DFT-r2SCAN predicts that Zn<sub>4</sub>Sr<sub>3</sub> in Cmcm, no. 63 has a free-carrier plasma frequency of 2.89 eV, a v<sub>F</sub>,rms of 3.54 ×10⁵ m/s, a ρλ of 24.2 ×10⁻¹⁶ Ω m², a minimum unscreened plasma frequency of 1.57 eV, a highest plasma frequency ω<sub>p</sub> in any direction of 3.60 eV and an electrical resistivity times electron mean free path (ρ·λ) for transport along the best axis of 15.6 ×10⁻¹⁶ Ω m².